Calculated properties

Zr2GeSi3 (Pmma) was studied in DFT (r2SCAN), where its theoretical density equals 5.48 g/cm3, its signed distance to the hull of all other phases (positive above) equals 13 meV atom⁻¹, its atomisation energy per atom equals 5.51 eV per atom and its DOS at EF equals 0.21 per eV per atom.

Within DFT (r2SCAN), ordered Sn0.7Ge0.3O2 (Cmmm, no. 65) is found to have a theoretical density of 6.71 g/cm3, a signed distance to the hull of all other phases (positive above) of 33 meV atom⁻¹ and an atomisation energy per atom of 4.82 eV per atom.

Cu1 N2 O6 (P41212, no. 92) was studied in r2SCAN+U+rVV10, where its theoretical density equals 2.39 g/cm3 and its signed distance to the hull of all other phases (positive above) equals 61 meV atom⁻¹.

Bi1 In1 O4 (P-421m, no. 113) was studied in DFT (r2SCAN), where its theoretical density equals 8.01 g/cm3, its signed distance to the hull of all other phases (positive above) equals 28 meV atom⁻¹ and its atomisation energy per atom equals 3.97 eV per atom.